Computed values

Calculations on the band of the antisymmetric stretch of H bonded to Ge and Si (one mode per cell) at the reacting site after the step Ge2H6(g) → Ge2H5* + H* (at the two atoms of one dimer (bare Si and bare Ge)) on clean Si(001)-2×1 (2.4 nm² cell) with r2SCAN+rVV10 (remark: not checked against measurements; the product may have lower forms) yield an absolute IR intensity A per cell (E-field perpendicular to the surface) of 140 km/mol.

Calculations on monoclinic (P21/c) HfO2 with La on 6.25% of the cation sites and compensating vacancies on 1.56% of the O sites (clamped to the polar phase's (001) plane at +3% biaxial strain, in its own lowest orientation, one quasi-random Hf30La2O63 cell) with DFT-PBEsol (remark: not checked against measurements) yield a total energy relative to the ferroelectric orthorhombic (Pca2_1) film of -89.9 meV per formula unit.